* a-Al₂O₃ with an areal fluorine density of 7.2×10¹⁴ cm⁻², reaction Al* + 3 F* + 2 CH4(g) → Al vacancy + AlF(CH3)2(g) + 2 HF(g) at a top Al atom (originally bonded to 2 O and 2 F), in-plane supercell area: 1.11 nm2: HSE06-D3(BJ)//r²SCAN+rVV10 (remark: r2SCAN+rVV10 missed its lab check on which materials etch; one patch of a glass that a learned potential made; the surface is metastable, as it has a lower form) overall ΔE per removed atom 6.75 eV
* HfF₄(100), reaction Hf* + 4 F* + 4 HCOOH(g) → Hf vacancy + Hf(HCOO)4(g) + 4 HF(g) at a top Hf atom (originally bonded to 6 F), in-plane supercell area: 1.52 nm2: HSE06-D3(BJ)//r²SCAN+rVV10 (remark: r2SCAN+rVV10 missed its lab check on which materials etch) overall ΔE per removed atom 3.96 eV